- MgZn$_{3}$Zr$_{4}$Rh$_{4}$ in I4mm, -2.4% axial strain along [001] at fixed cross-section: DFT-PBEsol DOS near E$_{F}$ (about ±0.4 eV) 0.587 states/eV per atom, elastic strain energy 6.348 meV per atom, longitudinal stress in uniaxial tension (+) or compression (−) -5.375 GPa
- TiRuRhAl in P4mm: vdW-DF-cx mean atomic volume 13.9 Å³/atom